{"compound": "otherwise H-covered Si(111)", "system": "band of the wag of BH2 bonded to Si (one mode per cell) at the reacting site after the step BH3(g) → BH2* + H* (at two neighbouring top atoms (bare Si and bare Si)), 1.2 nm² cell", "method": "rev-vdW-DF2", "remark": "the product may have lower forms", "harmonic vibrational frequency [cm⁻¹]": 846}
{"compound": "an antiparallel bilayer of H-WTe2 midway between AbA BaB and AbA CbC stacking", "system": "sites lettered from the bottom, anions in capitals", "method": "r2SCAN+rVV10", "remark": "not checked against measurements", "energy relative to AbA BaB stacking [meV per unit cell]": 36.25, "interlayer distance between facing atomic planes [angstrom]": 3.746}
{"compound": "the gas-phase dissociative electron attachment e⁻ + Hf(NMe2)3(OAc) → Hf(NMe2)2(OAc)⁻ + NMe2", "method": "B2GP-PLYP-D3(BJ)//ωB97X-D3(BJ)", "remark": "not checked against measurements", "0 K thermochemical threshold energy [eV]": 3.89}
{"compound": "rutile TiO2 with 4 Sb for Ti and 1 Ti vacancy in 12 formula units", "system": "lowest arrangement found, stress-free, space group Pmm2, the ideal rutile cell's axes a ≤ b", "method": "r2SCAN+rVV10", "remark": "this method missed its lab check; the rutile cell can't hold a distortion that may lower it; the cell is polar, so this may be a frozen ferroelectric's response; undoped rutile TiO2 comes out much too soft", "soft-mode wavenumber along a [cm⁻¹]": 41, "soft-mode frequency ωs in the b direction [cm⁻¹]": 41, "soft-mode wavenumber along c [cm⁻¹]": 86, "fraction of the a-axis ionic permittivity due to the soft mode": 0.72, "soft-mode share of the b-axis lattice permittivity": 0.72, "c-axis soft-mode contribution normalized to the c-axis ionic dielectric constant": 0.71}
{"compound": "elementary step cod* + O* → cyclo[CH2CH2CHCHCH2CHCHCH]* + OH* on the Rh(100) surface", "system": "cod: 1,5-cyclooctadiene", "method": "rev-vdW-DF2", "remark": "a lower path, on which other bonds change too, may exist", "stretched C-H bond length in the TS geometry (bond breaking) [angstrom]": 1.42, "length of the forming H-O bond in the transition state [angstrom]": 1.19, "imaginary frequency of the transition state (magnitude, rigid slab) [cm⁻¹]": 1316, "net charge on the adsorbate at the saddle point (Bader partitioning) [e]": -0.75, "ZPE correction to the forward barrier [eV]": -0.13}
{"compound": "isolated Co adatom on Cu(100) whose top layer contains Ga at a fraction of 1/4", "method": "r2SCAN+rVV10", "remark": "the added element's arrangement is assumed", "ΔE for adatom–surface atom exchange [eV]": -0.318}
{"compound": "wurtzite AlN", "system": "Re at the Al position (ReAl), N↑ − N↓ equivalent to 2 μB at q = +2 and 1 μB at q = +1", "method": "r2SCAN", "total mass-weighted distortion ΔQ (+2/+1) [amu^½ Å]": 2.34, "largest atom displacement on changing charge state, +2/+1 [angstrom]": 0.15}
{"compound": "CaF2", "space_group": "Fm-3m", "system": "Na on Ca's site next to interstitial H, charge 0, C2v symmetry", "method": "HSE06 at r2SCAN's lattice", "average H–F bond length over 2 bonds to the defect H [angstrom]": 1.125, "H···F distance from the defect H atom to the nearest acceptor it points toward [angstrom]": 1.124, "Na–H bond length at the defect [angstrom]": 2.178}
{"compound": "amorphous SiO2 with a surface OH density of 4.1 nm⁻²", "system": "band of the bend of CH bonded to two C and Hf (the 6th highest in wavenumber of 6 such; 3 modes per cell) at the reacting site before the step O-H* + (O)2Hf(C5H5)(NMe2)* → (O)3Hf(C5H5)* + HNMe2 (earlier: HfCp(NMe2)3 binds at O-H and loses NMe2 as HNMe2, then the grafted group loses NMe2 as HNMe2 to another O-H), in-plane cell area of 1.5 nm²", "method": "r2SCAN+rVV10", "remark": "not checked against measurements; one small patch, and a learned potential made the glass", "IIR per cell (E ⊥ surface) [km/mol]": 130}
{"compound": "step Ir(1,5-COD)(Cp)* ⟶ Ir(cyclo[CCHCHCHCH])(1,5-COD)* + H* on the (100) surface of Ir", "system": "cod: 1,5-cyclooctadiene", "method": "harmonic transition-state theory on optB88-vdW//rev-vdW-DF2", "remark": "the same calculation in rev-vdW-DF2 missed its lab check on barriers; an adsorbate's ring lies on the surface, and has nearly left its metal", "log10(k_rev/s⁻¹) at 300 °C, per site at unit coverages": -20.8}
{"compound": "a single Na adatom on monolayer MoS2", "method": "r2SCAN+rVV10", "remark": "may depend on the cell and k-mesh", "closest S separation at the energetically most favourable adsorption site [angstrom]": 2.74, "elevation above the unadsorbed surface's outermost atom at the energetically lowest site [angstrom]": 2.01, "Bader charge in the most favourable adsorption site [e]": 0.90, "adatom spin moment magnitude (Hirshfeld) at the preferred adsorption site [μB]": 0.00}
{"compound": "W diffusion along the coincidence interface of Ru(0001) with Ta-terminated WC-type TaN(0001)", "system": "16:13 coincidence cell, rotation angle 13.9°, TaN strained by 2.2% and 2.2%", "method": "r2SCAN", "remark": "this method missed its lab check; an idealized interface; metastable, as the host can rebuild around the defect", "Em(W_Ru–V_Ru) along [2-1-10] [eV]": 2.82, "Em(W_Ru–V_Ru) along [01-10] [eV]": 2.82}
{"compound": "hexagonal 4H-SiC(11-20), initially bare, with H adsorbed at 14.9 per nm²", "system": "reaction 1/2 H2(g) → H(surface), surface area of 1.07 nm² per cell", "method": "rev-vdW-DF2//r2SCAN+rVV10", "remark": "r2SCAN+rVV10 missed its lab check on metals", "avg. reaction energy, zero to current coverage [eV]": -1.21, "incremental reaction energy, averaged from 11.2 per nm² up to this coverage [eV]": -1.22}
{"compound": "hexagonal La2O3", "space_group": "P-3m1", "system": "Hf on La's site next to a vacancy of La, charge +1, spin 1/2, about C1 symmetry, nucleus: La with 7 O at 2.27 to 2.82 Å, 2.63 Å from the atom with the most spin", "method": "r2SCAN on HSE06 geometries", "remark": "a lower, rearranged state exists; the isotropic part lacks core polarization", "¹³⁹La isotropic hyperfine coupling constant [MHz]": -11.9, "b(¹³⁹La) (A∥ = a_iso + 2b) [MHz]": 0.92}
{"compound": "bare ruthenium (0001) substrate", "system": "gain peak (mostly the symmetric stretch of H bonded to Ru and Si) in the infrared difference spectrum (after less before, reacting groups only, field normal to the surface, 20 cm-1 line width) of the step SiH3(NiPr2) → SiH3* + NiPr2*, in-plane cell area of 1.0 nm²", "method": "r2SCAN+rVV10", "remark": "such values missed their lab check in r2SCAN+rVV10; the product may have lower forms", "harmonic vibrational frequency [cm⁻¹]": 1725}
{"compound": "amorphous oxide with a metal composition of In:Ga:Zn = 2:3:1", "system": "14 O atoms (those within 4 Å of the defect) at an O vacancy holding two H (charge 0; as two H on metals; the missing O was bonded to 1 In, 2 Ga and 1 Zn; nearest metals Ga at 2.0 Å, Ga at 2.2 Å, In at 2.3 Å, Zn at 2.8 Å and Ga at 3.4 Å)", "method": "r2SCAN", "remark": "not checked against measurements; a learned potential made the glass", "average defect-induced change in the initial-state O 1s binding energy of the same atoms [eV]": -0.01}
{"compound": "HfO2(-111) (monoclinic, fluorinated, F coverage 18.3 nm⁻²)", "system": "surface Hf atom (bonded to 3 O, 4 F and H; 2.2 Å below the adsorbate-free surface's top heavy atom) beside intact adsorbed SiH3(NiPr2), adsorbate coverage of 0.76 per nm²", "method": "r2SCAN ΔSCF on r2SCAN+rVV10 geometries", "remark": "its lab check passed, but had no case like this; the surface is metastable, as it has a lower form; a bond of the surface opens; less sure, as electrons probably drifted into a level that the hole pulls down; less sure for a transition metal in a compound", "Hf 4f7/2 CLS relative to the substrate component [eV]": 0.53, "final-state contribution to the Hf 4f7/2 core-level shift relative to the substrate peak [eV]": -0.10}
{"compound": "wurtzite-phase ZnO (0001) layer between two grounded Mo-terminated MoN (0001) contacts", "system": "8 cation planes thick, NiAs-type MoN strained to fit the film, single domain", "method": "r2SCAN+rVV10", "remark": "not checked against measurements; an interface reacted; a band edge is near the Fermi level in r2SCAN+rVV10, so carriers may spill into the film", "mid-film out-of-plane polarization as a fraction of the bulk value [%]": 99}
{"compound": "intermediate of the gas-phase protolysis Ru(CH2CHCH2)2(cod) + HCl → Ru(CH2CHCH2)(cod)Cl + CH3CHCH2", "system": "singlet, whose only reacting bonds are the old Ru-C and the new H-C; cod: 1,5-cyclooctadiene", "method": "ωB97X-D3(BJ)", "Ru-C bond length (bond that breaks during the reaction) [angstrom]": 2.16, "Ru-C MBO (bond broken on reaction)": 1.45, "H-Cl bond length (bond that breaks during the reaction) [angstrom]": 2.18, "H-Cl MBO (bond broken on reaction)": 0.25, "Ru–Cl separation for the bond created by the reaction [angstrom]": 3.82, "Ru–Cl Mayer BO (bond made in the reaction)": 0.06}
{"compound": "baddeleyite (O2Zr)", "system": "Ge at the Zr position neighboring Ti at the Zr position (GeZr–TiZr), charge +1, spin 1/2, about C1 symmetry, nucleus: Ti with 7 O at 1.84 to 2.44 Å, part of the defect, 2.02 Å from the atom with the most spin", "method": "PBEsol on HSE06 geometries", "remark": "a lower, rearranged state exists", "Voronoi spin population of the atom [electrons]": -0.025}
{"compound": "cyclo[CH(SiI2)CHCHCHCH]* → cyclo[CH(SiI)CHCHCHCH]* + I* on the Sc/Si-terminated ScSi(010) surface (axes c < a < b)", "method": "harmonic transition-state theory on optB88-vdW//rev-vdW-DF2", "remark": "the same calculation in rev-vdW-DF2 missed its lab check on barriers; only an estimate, as no saddle converged", "log10 of the forward rate constant in s⁻¹ at 200 °C": 11.7, "log10 of the forward rate constant in s⁻¹ at 300 °C": 11.9, "log10 of the forward rate constant in s⁻¹ at 400 °C": 12.1, "log10(k_rev/s⁻¹) at 300 °C, per site at unit coverages": 6.0}
{"compound": "single Mo atom on freestanding pristine monolayer 1T-SnS2", "method": "RPBE on r2SCAN+rVV10 geometries", "remark": "the same calculation in r2SCAN+rVV10 missed its lab check; a lower state that displaces an atom of the sheet isn't counted", "E_ads at the most favorable site, referenced to the isolated atom, positive for binding [eV]": 4.63}
{"compound": "a shorted capacitor of monoclinic (P21/c) ZrO2 (001) between RuAl(110) electrodes", "system": "8 cation planes thick, clamped to the polar phase's lattice, twofold axis a along the polar phase's long axis, CsCl-type RuAl strained to fit the film, abrupt single-domain model", "method": "LDA on r2SCAN+rVV10 geometries", "remark": "not checked against measurements", "ΔE vs. the same capacitor with a polar film [meV per formula unit]": -33, "combined interface and field term in the energy relative to the polar-film capacitor [J m-2]": 0.04}
{"compound": "an extra Ar atom in amorphous Ta2N", "system": "mean over cells, most stable site half filled in equilibrium with ideal Ar gas", "method": "r2SCAN", "remark": "not checked against measurements; the glass itself settled at a site, which makes this unsure; a most stable site has a host atom moved to another place, and a lower one may have been missed; a site's energy may be too low, if the glass itself settled; a learned potential made the glass", "log10 of the gas pressure in bar at 25 °C": 65.1, "log10 of the gas pressure in bar at 100 °C": 53.3, "log10 of the gas pressure in bar at 400 °C": 32.4}